First-principles data

1. Pd2Au3CuSbSi3 [Pm, No. 6]: PBE (remark: doubtful: it includes the strain energy of another functional's geometry) ΔE_mix vs. P2/m Pd2Au3Cu2Si3 and P2/m Pd2Au3Sb2Si3 19.80 meV atom⁻¹